## tetragonal ordered Hf0.5Ti0.5N in No. 123, Sc_{Ti} center, 1/8 substitution
DFT-PBEsol results
electronic density of states near the Fermi level (within about 0.4 eV): 0.366 states/eV per atom

## beta-tin Si in No. 141, Ga_{Si} center, 1/32 substitution
DFT-PBEsol results
a-axis lattice constant: 4.778 Å
lattice parameter c: 2.653 Å
⟨d_NN⟩ (dopant site, 6-fold coordination): 2.607 Å
volume change per atom: 0.721 %

## tetragonal SnP in No. 107, (1 1 0) surface, t_film = 13.5 Å
DFT-PBEsol results
surface energy σ: 0.59 J/m2

## InGa2P3 in Imm2, (100) surface, 7.9 Å film
PET-OMAD-S (machine-learned potential) results
surface energy σ: 0.78 J/m2

## Hf2ZrSe6, two-dimensional crystal
DFT-PBE results
ionisation energy: 5.48 eV

## Ti3C2Ge MAX phase, In_{Ge} center, 1/8 substitution
DFT-PBEsol results
a-axis lattice constant: 3.070 Å
lattice parameter c: 17.86 Å
⟨d_NN⟩ (dopant site, 12-fold coordination): 2.944 Å
volume change per atom: 1.150 %

## TaWMoP3 in P3m1, (11-20) surface, 8.1 Å film
DFT-PBEsol results
surface energy σ: 2.72 J/m2

## MgCd3O4 in Amm2, (010) surface, 8.6 Å film
PET-MAD-S 1.6 (machine-learned potential) results
surface energy σ: 0.94 J/m2